First-principles data

Q: What does HSE03 give for Hf2 Ni2 Sn1 (P4_2/mnm, #136)?
A: The calculated band gap Eg is 0.0 eV.

Task: estimate the HSE result for Bi2 La3 Se1 (P-3m1, #164).
Answer: calculated band gap Eg 0.0 eV

Task: estimate the HISS result for Fe4Pt (I4/m).
Answer: calculated band gap Eg 0.0 eV

Task: estimate the HSE result for the (010) surface of In5N2P3 (Cm) (5.8 Å film).
Answer: calculated band gap Eg 1.5 eV

Task: estimate the HSE result for a slab model of the (010) surface of Se5 Tl2 (thickness: approx. 12 Å).
Answer: calculated band gap Eg 0.7 eV

Q: What does HSE give for the (100) Au1 Cu1 Pt1 Ti1 surface (I-4m2, #119) (7.8 Å thick film)?
A: The calculated band gap Eg is 0.0 eV.

Task: estimate the r²SCAN result for the (010) Ni1 Sn2 surface (Pnma, #62) (4.0 Å thick film).
Answer: calculated band gap Eg 0.0 eV

Q: What does GGA-PBEsol give for the (100) Ta1 W1 surface (P-1, #2) (10.5 Å thick film)?
A: The calculated band gap Eg is 0.0 eV.

Q: What does HSE give for the (10-10) Cu3 Mg2 P1 surface (P6_3/mmc, #194) (12.9 Å thick film)?
A: The calculated band gap Eg is 0.0 eV.

Task: estimate the PBEsol+DMFT result for Cs1 Se1 Te1 Ti1 (Cc, #9).
Answer: calculated band gap Eg 0.0 eV

Task: estimate the GGA-PBEsol result for the (10-10) Ga1 Ni4 Sb1 Zr2 surface (P-3m1, #164) (3.6 Å thick film).
Answer: calculated band gap Eg 0.0 eV

Q: What does MS-PBEl give for the (010) Ag3 Au1 Mg1 surface (Cmcm, #63) (10.4 Å thick film)?
A: The calculated band gap Eg is 0.0 eV.

Q: What does GGA-PBEsol give for InAl2GaP3As (Pm)?
A: The calculated band gap Eg is 1.3 eV.

Task: estimate the BEEF-vdW result for the (010) Ge4 Ta3 Zr2 surface (P2_1/c, #14) (10.4 Å thick film).
Answer: calculated band gap Eg 0.0 eV

Task: estimate the HSE result for the (11-20) Ni2 Sn1 surface (P6_3/mmc, #194) (8.5 Å thick film).
Answer: calculated band gap Eg 0.0 eV

Q: What does GGA-PBEsol give for a slab model of the (110) surface of Cr1 Gd1 O4 (roughly 10 Å in thickness, outermost O sites occupied by S)?
A: The calculated band gap Eg is 0.0 eV.